DFT results

## Dy2OS2 (Pnma), N on O's site
r2SCAN with HSE06 band edges results
N_unpaired (q = +1): 0.00
N_unpaired (q = 0): 1
N_unpaired (q = -1): 0.00